| formula | symmetry | case | method | remark | result |
|---|---|---|---|---|---|
| SrHfO3 | Cmcm, orthorhombic | Ir_{Sr} (4-fold site), sublattice concentration 1/8 | DFT (PBEsol) | - | net spin moment of the cell 3 μB |
| MoO3-II | - | Zr_{Mo}, sublattice concentration 1/8 | DFT (r2SCAN) | - | net spin moment of the cell 2 μB; largest spin moment on one atom 1.536 μB |
| K4AgAuP2 | C2/m, monoclinic | neutral Va_{Ag}, simulation box of 32 atoms | r2SCAN+D3(BJ) | - | net spin moment of the cell 1 μB; largest spin moment on one atom 0.222 μB |
| Sr4PbO5 | I4, tetragonal | neutral Cu_{i}, simulation box of 30 atoms | DFT (PBEsol) | - | net spin moment of the cell 1 μB; largest spin moment on one atom 0.106 μB |
| cubic BaSi2 | - | As_{Si}, sublattice concentration 1/16 | N12 | doubtful | net spin moment of the cell 0.314 μB; largest spin moment on one atom 0.012 μB |
| ZnO | P3m1, trigonal | Ag_{Zn} (site 6 of 6), 16.7% Ag doping | PBEsol+D3(BJ) | - | net spin moment of the cell 1 μB; largest spin moment on one atom 0.352 μB |
| Ba6Ni5O15 | R32, rhombohedral | As_{Ni} (site 2 of 3), sublattice concentration 1/5 | r2SCAN+rVV10 | - | net spin moment of the cell 3 μB; largest spin moment on one atom 1.608 μB |
| Cu2ZnSiS2Se2 | C2, monoclinic | Cl_{S}, 25% Cl doping | TASK | - | net spin moment of the cell 1 μB; largest spin moment on one atom 0.295 μB |
| KCrS2 | R3m | neutral S vacancy (site 2 of 2), 28-atom cell | DFT (PBEsol) | - | net spin moment of the cell 21 μB; largest spin moment on one atom 2.830 μB |
| Al7P6As | R3m, rhombohedral | neutral Va_{Al} (site 6 of 7), simulation box of 56 atoms | DFT (PBEsol) | doubtful: the moment doesn't fit the electron count, so bands are partly filled on this k-mesh | net spin moment of the cell 1.194 μB; largest spin moment on one atom 0.293 μB |
| 2H-YCuO2 | P63/mmc | Si substituting for Cu, 12.5% Si | r2SCAN+D3(BJ) | - | net spin moment of the cell 1 μB; largest spin moment on one atom 0.086 μB |
| Rb2SnSb2 | C2/c | Te substituting for Sb, 1 in 12 | AM05 | doubtful: the moment doesn't fit the electron count, so bands are partly filled on this k-mesh | net spin moment of the cell 0.823 μB; largest spin moment on one atom 0.080 μB |
| Cs2LiCrI6 | P-3m1 | neutral I interstitial, 30-atom cell | DFT (PBEsol) | - | net spin moment of the cell 10 μB; largest spin moment on one atom 3.067 μB |
| NaCN4H3O | Pmma, orthorhombic | B_{C}, sublattice concentration 1/4 | DFT-LDA | - | net spin moment of the cell 1 μB; largest spin moment on one atom 0.225 μB |
| KSO4 | P-1, triclinic | neutral Va_{K}, simulation box of 24 atoms | DFT (PBEsol) | - | net spin moment of the cell 1.001 μB; largest spin moment on one atom 0.274 μB |
| InClBr2 | P1, triclinic | Se_{Cl} (site 2 of 2), sublattice concentration 1/8 | r2SCAN+D3(BJ) | - | net spin moment of the cell 1 μB; largest spin moment on one atom 0.679 μB |